Simulation summary

- zirconium aluminum germanide (Zr₄AlGe) in P-6m2, hexagonal, in the Zr₄AlPb lattice: rSCAN DOS near EF (about ±0.2 eV) 0.812 states/eV per atom